| Compound | Case | Method | Remark | ¹¹⁵In isotropic hyperfine coupling constant [MHz] | Smallest-magnitude eigenvalue of the In-115 hyperfine matrix [MHz] | ¹¹⁵In hyperfine coupling tensor principal component (intermediate in magnitude) [MHz] | Principal hyperfine parameter Aii of ¹¹⁵In (largest in magnitude) [MHz] |
|---|---|---|---|---|---|---|---|
| amorphous indium gallium zinc oxide with an atomic ratio of In:Ga:Zn = 2:1:1 | In atom (neighbours O at 2.12, 2.13, 2.17, 2.17, 2.19 and 2.61 Å; nearest metal Ga at 3.04 Å; 4.5 Å from the defect) at an O vacancy with one H 2.0 Å away (charge 0; as H on metal; the missing O was bonded to 1 In, 1 Ga and 1 Zn; the metals nearest to the vacant site are Ga at 1.7 Å, In at 2.3 Å, Zn at 2.6 Å, Zn at 2.9 Å and Ga at 3.4 Å) | DFT-r2SCAN | not checked against measurements; a learned potential made the glass; this method's Ga and In couplings were 30 to 70% too small in two measured radicals; the isotropic part lacks core polarization; this form is never the stable one in HSE06 | 35.7 | 34.9 | 35.0 | 37.2 |
| InGaZnO₄ (amorphous, low density, 4.75 g/cm³) | In atom (neighbours O at 2.00, 2.06, 2.12 and 2.13 Å; nearest metal In at 3.20 Å; 2.42 Å from the defect) at an O vacancy holding one H (charge 0; as H on metal; the missing O was bonded to 3 In; nearest metals In at 2.2 Å, In at 2.3 Å, In at 2.4 Å, Zn at 3.2 Å and In at 3.7 Å) | HSE06 on r2SCAN geometries | not checked against measurements; a learned potential made the glass; it may ionize in a larger cell; this method's Ga and In couplings were 30 to 70% too small in two measured radicals; the isotropic part lacks core polarization; this form is never the stable one in HSE06 | -73.0 | -65.0 | -74.0 | -82.0 |
| indium zinc oxide (amorphous, 1 In per 1 Zn) | In atom (neighbours O at 2.10, 2.17, 2.18 and 2.20 Å; H at 1.83 Å; nearest metal In at 3.25 Å; 1.83 Å from the defect) at an O vacancy holding one H (charge 0; as H on metal; the missing O was bonded to 3 In; nearest metals In at 2.0 Å, In at 2.3 Å, Zn at 2.8 Å, In at 2.8 Å and Zn at 3.2 Å) | DFT-r2SCAN | not checked against measurements; a learned potential made the glass; it may ionize in a larger cell; this method's Ga and In couplings were 30 to 70% too small in two measured radicals; the isotropic part lacks core polarization; this form is never the stable one in HSE06 | -52.2 | -46.0 | -54.6 | -56.1 |
| amorphous In-Ga oxide (In:Ga = 2:1) | In atom (neighbours O at 2.07, 2.12, 2.15, 2.24 and 2.36 Å; nearest metal Ga at 2.97 Å; 2.45 Å from the defect) at an O vacancy holding one H (charge 0; as H on metal; the missing O was bonded to 2 In and 2 Ga; nearest metals In at 1.8 Å, Ga at 2.1 Å, In at 2.5 Å, Ga at 2.9 Å and In at 3.0 Å) | LAK on r2SCAN geometries | not checked against measurements; a learned potential made the glass; it may ionize in a larger cell; the isotropic part lacks core polarization; this form is never the stable one in HSE06 | 1065 | 1004 | 1006 | 1184 |
| amorphous In-Ga-Zn oxide (In:Ga:Zn = 2:3:1) | In atom (neighbours O at 2.09, 2.14, 2.15, 2.18, 2.41 and 2.48 Å; nearest metal Ga at 3.06 Å; 5.03 Å from the defect) at an O vacancy holding one H (charge 0; as H on metal; the missing O was bonded to 1 In, 1 Ga and 1 Zn; nearest metals Ga at 1.9 Å, Zn at 2.0 Å, In at 2.1 Å, In at 3.2 Å and In at 3.2 Å) | LAK on r2SCAN geometries | not checked against measurements; a learned potential made the glass; it may ionize in a larger cell; the isotropic part lacks core polarization; this form is never the stable one in HSE06 | 55.8 | 55.2 | 55.8 | 56.6 |